Calculated properties

r2SCAN predicts that the scandium iron phosphide ScFeP in Pnma has a largest local moment of 2.44 μ_B, a net magnetization of 0.54 T, an abs(P(E_F)) of 69 % and an energy by which FM order is favored over the best competing order of 47 meV per magnetic atom.
r2SCAN predicts that the Gd-Fe-Al compound GdFe5Al4 in Pmmm has a largest local moment of 7.29 μ_B, a net magnetization of 0.35 T, an abs(P(E_F)) of 42 % and an energy by which FM order is favored over the best competing order of -33 meV per magnetic atom.
r²SCANh predicts that SrFe4V2O12 in R3m has a largest local moment of 3.83 μ_B, a net magnetization of 0.00 T and an energy by which FM order is favored over the best competing order of -203 meV per magnetic atom.
r²SCAN+rVV10 gives Mn3Se2S in P6_3/mmc a largest local moment of 4.27 μ_B, a net magnetization of 0.00 T and an energy by which FM order is favored over the best competing order of -205 meV per magnetic atom.